r2SCAN meta-GGA gives a BiRhSe(0 0 1) slab [#198] (slab thickness = 6.3 Å) a work function of 4.38 eV.
PET-OMat-S (machine-learned potential) gives In_{Ir} in Al2Co2RhIrMn2 [#115] (1 of 4 replaced) an energy of substitution of 2.29 eV.
GGA-PBEsol predicts that neutral V_{Mg} (next to 10 Mg and 2 Pd) in PdMg5 [#157] (periodic cell with 72 atoms) has a DOS near E_F (about ±0.4 eV) of 0.397 states/eV per atom.
DFT-LDA predicts that O_{S} (site 2 of 2) in AlY4S3 [#65] (1 of 12 replaced) has a DOS near E_F (about ±0.4 eV) of 0.399 states/eV per atom.
r2SCAN meta-GGA gives Zn substituting for In in Ba2InReO6 [Fm-3m] (1 in 4) a DOS near E_F (about ±0.4 eV) of 0.313 states/eV per atom, a spin polarisation of the electronic states near the Fermi level of 99.77 %, a net spin magnetic moment per cell of 7 μ_B and a maximum site-projected spin moment of 0.968 μ_B.
r2SCAN+rVV10 gives a CrCoO4(1 1 0) slab [#63] (slab thickness = 13.4 Å) (remark: doubtful: it includes the strain energy of another functional's geometry) a surface energy σ of 1.71 J m⁻².
r2SCAN meta-GGA gives Ag_{In} in D019 InNi3 (1 of 6 replaced) an energy of substitution of 1.44 eV.
r2SCAN meta-GGA gives Ir2Cd2RbKCl12 [#5] a heat of formation of -1.27 eV atom⁻¹.
GGA-PBEsol predicts that neutral Te_{i} in SnGe5Te6 [#6] (24-atom cell, chemical potentials of the pure elements) has a formation energy E_f of 2.31 eV.
r2SCAN+rVV10 predicts that an atomically thin sheet of MoSTe [#44] (layer number N = 1) has an avg. NN distance r_NN of 2.506 angstrom, a z_max − z_min of the atomic positions of 3.689 angstrom, a lattice constant a of 3.355 angstrom and a unit cell dimension b of 5.773 angstrom.
GGA-PBEsol gives Li_{Sb} in gray antimony (Sb) (1 of 32 replaced) an energy of substitution of 0.00 eV.
r2SCAN+rVV10 gives SrLaTeSe [R3m] a calculated energy gap of 0.00 eV.
PET-MAD-S 1.6 (machine-learned potential) predicts that Hg_{Al} in AlCu6Mg [#187] (1 of 6 replaced) has an energy of substitution of 1.41 eV.
HSE12 predicts that Mg2RuPt9 [P4/mmm] has a DOS near E_F (about ±0.4 eV) of 0.517 states/eV per atom.
HSE06 hybrid DFT predicts that TaTi2O6 [P42/mnm] has a DOS near E_F (about ±0.4 eV) of 0.026 states/eV per atom, a spin polarisation of the electronic states near the Fermi level of 99.14 % and a maximum site-projected spin moment of 0.379 μ_B.
MACE-MPA-0 (machine-learned potential) gives SnInPd2Ni4 [#38] an isotropic shear modulus μ (Hill approximation) of 48.04 GPa, a Young's modulus (Voigt–Reuss–Hill average) of 129.5 GPa, a max. Γ phonon freq. (computed cell) of 217.7 1/cm, an energy relative to the composition-weighted average of Ni6InSn and Pd6InSn in their P-6m2 forms of 25.73 meV/atom, a Poisson's ratio (Voigt–Reuss–Hill average) of 0.348 and a v_L (polycrystal) of 4.546 km/s.